Simulation summary

[r2SCAN+rVV10] hydroxylated wurtzite ZnO(0001) (5.6 bridging OH/nm²), C atom (in C2H5O; bonded to 2 H, O and C) of the adsorbed product of the step OH* + EtOH → OEt* + H2O, coverage 0.92 per nm² (remark: the slab has an unscreened polarization field; the product may have lower forms): bonded C–H distance = 1.10 Å, bonded C–O distance = 1.40 Å, bonded C–C distance = 1.52 Å, height relative to the topmost heavy atom of the surface before adsorption = 1.4 Å
[r2SCAN+rVV10] α-cristobalite SiO₂(101) surface with 2.4 OSi(CH3)3 and 2.4 OH groups per nm², C atom (in a molecule with no bond to the surface; bonded to 2 H and 2 C; one of 2 alike) of intact adsorbed 3-hexyne, coverage 0.61 per nm² (remark: one of several forms of this termination; at best metastable, as a reacted form is lower): bonded C–H distance = 1.10 Å, d_min(C–C) = 1.46 Å, maximum C–C bond length = 1.53 Å, height relative to the topmost heavy atom of the surface before adsorption = -0.1 Å
[r2SCAN+rVV10] hydroxylated rutile SnO₂(110) with 4.7 terminal and 4.7 bridging OH per nm², C atom (in C2H5Ga; bonded to 2 H, C and Ga) of the adsorbed product of the step O-H* + O-GaEt2* → (O)2GaEt* + C2H6 (earlier: GaEt3 binds at O-H and loses Et as C2H6), coverage 0.78 per nm² (remark: the product may have lower forms): bonded C–H distance = 1.09 Å, bonded C–C distance = 1.53 Å, bonded C–Ga distance = 1.96 Å, height relative to the topmost heavy atom of the surface before adsorption = 2.1 Å
[r2SCAN+rVV10] Si(111), with one H on each top Si atom, C atom (in C3H7O; bonded to H, O and 2 C) of reacted acetone (turned into C3H7O (with H from the slab, on Si)), coverage 0.87 per nm² (remark: other products may be lower): bonded C–H distance = 1.10 Å, bonded C–O distance = 1.44 Å, bonded C–C distance = 1.51 Å, height relative to the topmost heavy atom of the surface before adsorption = 2.6 Å
[r2SCAN+rVV10] bare W(110), C atom (bonded to H, 2 C and Ru; one of 4 alike) of intact adsorbed Ru(EtCp)2, coverage 0.88 per nm² (remark: partly dissociated, with a bond stretched by over 18%): bonded C–H distance = 1.08 Å, d_min(C–C) = 1.42 Å, maximum C–C bond length = 1.43 Å, bonded C–Ru distance = 2.29 Å, height relative to the topmost heavy atom of the surface before adsorption = 4.3 Å
[r2SCAN+rVV10] bare anatase TiO2(101), C atom (bonded to H, O and 2 C) of intact adsorbed iPrOH, coverage 0.86 per nm²: bonded C–H distance = 1.09 Å, bonded C–O distance = 1.46 Å, bonded C–C distance = 1.51 Å, height relative to the topmost heavy atom of the surface before adsorption = 2.2 Å